First-principles data

According to PBEsol, CeMo2Si2C (P4/mmm) has a bulk modulus of 193 GPa. At the r2SCAN level, Zr₂Mn₃Ni (P6₃/mmc, No. 194) shows a bulk modulus of 108 GPa. At the r²SCAN+rVV10 level, NaSn3Se4 (I4/mmm) shows a bulk modulus of 55 GPa. According to r²SCAN+rVV10, HfZr₃O (R3, No. 146) has a bulk modulus of 135 GPa. According to r²SCAN+rVV10, In5Se8 (F-43m) has a bulk modulus of 46 GPa. At the r2SCAN level, ZrTi4C5 (I4/m) shows a bulk modulus of 251 GPa. According to r²SCAN+rVV10, La3GaSe2 (Fddd) has a bulk modulus of 63 GPa. According to r²SCAN+rVV10, SrPd₄Bi₁₂ (Im3̄, No. 204) has a bulk modulus of 70 GPa. At the r²SCAN+rVV10 level, Sb₅Se₈ (F4̄3m, No. 216) shows a bulk modulus of 32 GPa. At the PBEsol level, perovskite calcium hafnate shows a bulk modulus of 166 GPa. According to r2SCAN, LaNiTeO₆ (C2, No. 5) has a bulk modulus of 144 GPa. According to r²SCAN+rVV10, Ag(C₄H₆N₂S)(NO₃) (P1̄, No. 2) has a bulk modulus of 20 GPa.